First-principles data

PET-MAD-S 1.6 (machine-learned potential) gives δ3-MoN (-2% equibiaxial strain in (0001)) an energy relative to the unstrained cell of 11.30 meV/atom and a mean in-plane stress, positive in tension of -9.391 GPa.

MEAM (force field) gives alpha-Ti (P63/mmc) (+0.8% biaxial strain in the (0001) plane) an energy relative to the unstrained cell of 1.301 meV/atom and a mean in-plane stress, positive in tension of 1.457 GPa.

DFT-PBEsol gives sodium lithium tantalum oxide (NaLiTa2O6) (R3, rhombohedral) ([1-100] axis strained uniaxially by -1.5%) an energy relative to the unstrained cell of 1.772 meV/atom and a uniaxial stress, positive in tension of -3.044 GPa.

DFT-PBE gives marcasite FeS2 (Pnnm, orthorhombic) (+2% equibiaxial strain in (001)) an energy relative to the unstrained cell of 10.72 meV/atom and a mean in-plane stress, positive in tension of 6.263 GPa.